Simulation summary

Task: estimate the DFT-r2SCAN result for SrCaTi2O6 (Pmn21) (on the lattice of SrCaZr2O6).
Answer: avg. NN distance rNN 2.013 Å and avg. NN distance at the Ti site (6 neighbors) 2.069 Å